First-principles data

[r²SCAN+U] WO2F (Pc): m*_DOS (electrons) = 2.8 m0, NC (300 K) = 1.2e+20 cm⁻³, energy separation to the next conduction band of the same spin = 0.00 eV, hole mass = 1.8 m0, density of states effective mass of holes = 5.5 m0, effective density of states at the valence band edge at 300 K = 3.3e+20 cm⁻³
[r²SCAN+U shifted to the HSE06 gap] NaCoF3 (Pnma): refractive index extrapolated to infinite wavelength = 1.47, electronic part of the relative permittivity (εel) = 2.15, refractive index at 589 nm = 1.48, Δn(λ → ∞) = 0.004, birefringence Δn at 589 nm = 0.004, Vd = 70 [lab value: refractive index = 1.455 (at 589 nm)]
[r²SCAN+rVV10] ZnY8Te4Se3 (R-3m): DOS(EF) (with SOC) = 0.48 per eV per atom
[r2SCAN] SrZn3Al2 (P6/mmm): lightness in the CIE L*a*b* color space = 85, CIE 1976 a* coordinate = 1, b* coordinate in CIELAB colour space = -3, CIELAB chroma C* = 3
[r2SCAN] Y2CuGa3 (Fmmm): bare conduction-electron plasma energy Ep = 4.18 eV, smallest principal value of unscreened ħω_p = 3.91 eV, lowest bulk plasmon energy = 14.10 eV, −Re(ε)/Im(ε) at a wavelength of 633 nm = 0.33, percentage of solar radiation absorbed by an opaque slab = 45 %, visible light transmission (VLT) through a 10 nm film = 40 %
[r²SCAN shifted to the HSE06 gap] MnAgS2 (P-1): refractive index extrapolated to infinite wavelength = 3.34, electronic part of the relative permittivity (εel) = 11.1, refractive index at 589 nm = 3.41, Δn(λ → ∞) = 0.581, birefringence Δn at 589 nm = 0.956, absorption threshold for vertical transitions at α = 1 μm⁻¹ = 1.49 eV
[r²SCAN+rVV10] In2CuSe2S2 (C2): Drude plasma energy ħΩ_p = 2.12 eV, Fermi velocity vF (rms) = 2.44 ×10⁵ m/s, ρ·λ = 28.9 ×10⁻¹⁶ Ω m², ωp,min = 1.96 eV, largest principal plasma frequency = 2.30 eV, product of resistivity and electron mean free path along the most favourable axis = 25.0 ×10⁻¹⁶ Ω m²
[r2SCAN] Co2FeSc (R-3m) (remark: metallic, and in good metals electrons carry most of the heat): bulk/shear modulus ratio = 2.62, longitudinal acoustic velocity = 5.75 km/s, S-wave velocity VS = 2.89 km/s, average sound speed v_avg = 3.24 km/s, Debye temp. = 405 K, amorphous limit of the lattice thermal conductivity = 1.1 W/mK
[r²SCAN+rVV10] PuNp2K2Se6 (C2/m): DOS(EF) (with SOC) = 0.24 per eV per atom
[r2SCAN] Rh3Zr2Hf (Immm): DOS(EF) (with SOC) = 0.40 per eV per atom, cohesive energy with SOC = 6.41 eV per atom
[r²SCAN+rVV10] CrTe2 (Cmce): average interband ε₂ between 800 and 2500 nm = 14
[HSE06] Ga2Ca5Sb6 (Pbam): theoretical lowest direct bandgap = 0.37 eV, bandgap calculated with spin–orbit coupling (SOC) = 0.30 eV, theoretical Eg^dir (with SOC) = 0.30 eV [lab value: band gap = 0.43 eV (orthorhombic), optical gap = 0.43 eV (Ca5Ga2As6 type, optical absorption)]